Computed values

compound & space group & system & functional & remark & result \\
\hline
Ru(0001), with a quarter layer of O in hcp hollows (2×2) & - & band of the up-and-down vibration of H bonded to three Ru (2 modes per cell) at the reacting site after the step H2 → H* + H* (H2 dissociates at a bond to H), computational cell 1.0 nm² in area & rev-vdW-DF2 & such values missed their lab check in r2SCAN+rVV10; the product may have lower forms & harmonic wavenumber (intensity-weighted mean) 1161 cm-1 \\
reaction Co(tmeda)Cl2* → Co(tmeda)Cl* + Cl* on Si-terminated CoSi2(111) precovered with 8.1 Cl per nm² & - & 1.49 nm² cell, tmeda: tetramethylethylenediamine & r²SCAN+rVV10//rev-vdW-DF2 & the same calculation in rev-vdW-DF2 missed its lab check on clean surfaces' barriers; the surface itself rearranges; the barrier may be far too high, as the path may not begin at the reactant's lowest pose; only an estimate, as no saddle converged & activation barrier from the adsorbed reactant 2.12 eV \\
half-monolayer (2×1) phase of O in triply coordinated sites on Mo(110) & - & C atom (in C3H8N; bonded to 2 H, N and C) of reacted Hf(NEtMe)4 (split into C9H24HfN3 (on Mo and O) and C3H8N (on Mo)), θ = 0.55 nm⁻² & r²SCAN ΔSCF on r²SCAN+rVV10 geometries & its lab check passed, but had no case like this; other products may be lower & core-level C 1s binding energy (from the Fermi level, calibrated to one measured line) 285.17 eV \\
the aqueous cleavage of the Sn-O bond of Sn(OH)3-OSn(OH)2CH3 (a cluster model of a tin-oxo resist) by acid hydrolysis with H3O⁺ & - & 3 further explicit waters, etchant at 1 mol/L, hydrolysis & LC-ωPBE-D3(BJ)/SMD//B3LYP-D4 & this method missed its lab check; includes the metal's uptake of water; the metal may hold too few waters; forms with a further bridge, which can be much lower, were left out & Gibbs energy of the reactant complex relative to the separated reactants (25 °C) -57.2 kJ/mol; Gibbs energy of the transition state relative to the separated reactants (Sn-O breaks, 25 °C) -26.9 kJ/mol; Gibbs energy of the product complex relative to the separated reactants (25 °C) -49.4 kJ/mol \\
zero-bias MIM junction of FE ZrO2(001) (Pca2_1) with Au(111) on both sides & - & t = 8 cation planes, fcc Au with in-plane lattice set to the film's, abrupt interfaces, single ferroelectric domain, cubic-fluorite reference for P, plane index counted from the interface P is directed away from & r²SCAN+rVV10 & not checked against measurements; an electrode reconstructed & out-of-plane polar cation-anion offset in cation plane 2 0.37 Å; out-of-plane polar cation-anion offset in cation plane 3 0.29 Å; out-of-plane polar cation-anion offset in cation plane 4 0.30 Å; out-of-plane polar cation-anion offset in cation plane 5 0.31 Å; out-of-plane polar cation-anion offset in cation plane 6 0.32 Å; out-of-plane polar cation-anion offset in cation plane 7 0.35 Å \\
RuAl & Pm-3m & Re migration by the vacancy mechanism, starting from Re on Ru's site and a vacancy of Ru, whose lowest pair has Re moved to Al's site & optB86b-vdW on r²SCAN geometries & not checked against measurements; the host rearranges differently round the pair and the lone vacancy & solute-vacancy binding energy (positive if they attract) 0.07 eV \\
α-cristobalite SiO2(101) with 4.9 single silanols per nm² & - & band of the Si-O stretch of OH bonded to Si (mixed with the motion of the slab's own bonds; the lower in wavenumber of 2 such; one mode per cell) at the reacting site before the step O-HfCl3* + H2O → O-HfCl2(OH)* + HCl (earlier: HfCl4 binds at O-H and loses Cl as HCl), 1.6 nm² cell & rev-vdW-DF2 & such values missed their lab check in r2SCAN+rVV10 & harmonic wavenumber 903 cm-1 \\
H-Ge(100) surface (2×1, 1 H on each dimer atom) & - & etch step (*Ge)2(*GeH)Ge(OH) + H2O(g) + NH3(g) → (*Ge)(*GeH)Ge(OH)2 + *GeH + NH3(g) (H2O breaking the Ge-Ge back bond, with NH3 as the proton's relay), simulation box with 1.28 nm² in-plane area & r²SCAN+rVV10 & this method missed its lab check on barriers; a barrierless path may exist & activation barrier (from the adsorbed state) 1.77 eV; transition-state energy (relative to the separated reactants) 0.68 eV; reverse barrier (from the adsorbed products) 0.73 eV \\
hydroxylated bixbyite In2O3(111), with 3.4 bridging OH per nm² & - & reaction O-H* + WF6 → O-WF5* + HF (first ligand exchange), 1.78 nm² cell & transition-state theory on rev-vdW-DF2//r²SCAN+rVV10 & r2SCAN+rVV10 missed its lab check on barriers; other bonds change too; the products lie above the transition state & log10 of the rate constant of crossing the barrier in s⁻¹ (from the adsorbed state, 100 °C) 5.9; log10 of the rate constant of crossing the barrier in s⁻¹ (from the adsorbed state, 200 °C) 7.3; log10 of the rate constant of crossing the barrier in s⁻¹ (from the adsorbed state, 300 °C) 8.3; log10 of the rate constant of crossing the barrier in s⁻¹ (from the adsorbed state, 400 °C) 8.9 \\
unmodified cobalt (0001) & - & ordered monolayer of the carboxylic acid C12H22O2 (R-COOH → RCOO* + ½ H2, R = undec-10-enyl), Γ = 5.44 molecules nm⁻², 2/cell & rev-vdW-DF2 & not checked against measurements & reaction energy per molecule (from the uncoated surface and the gas, negative if favourable) -1.80 eV; reaction energy per area (from the uncoated surface and the gas, negative if favourable) -9.8 eV/nm²; work function of the uncoated surface 5.23 eV \\
baddeleyite-type HfO2 & - & defect pair of a substitutional nitrogen impurity at the oxygen site and a substitutional yttrium impurity at the hafnium site, charge -1, spin 1/2, on the O site with 4 Hf at a mean 2.20 Å, about C1 symmetry, nucleus: Hf with 6 O at 2.06 to 2.24 Å and 1 N at 2.22 Å, 2.22 Å from the atom with the most spin & r²SCAN on HSE06 geometries & this charge is never the stable one & net spin on the atom (in its Voronoi cell) -0.008 electrons \\
the reaction Si3H8* → SiH3SiH2SiH2* + H* on Si-terminated tetragonal MoSi2(112) precovered with 2.4 (CH3)3CN per nm² & - & 1.65 nm² cell & harmonic transition-state theory on RPBE//rev-vdW-DF2 & the reactant is unbound in this method, so this means little & log10 of the forward rate constant in s⁻¹ (200 °C) -3.0; log10 of the forward rate constant in s⁻¹ (300 °C) -0.6; log10 of the forward rate constant in s⁻¹ (400 °C) 1.2 \\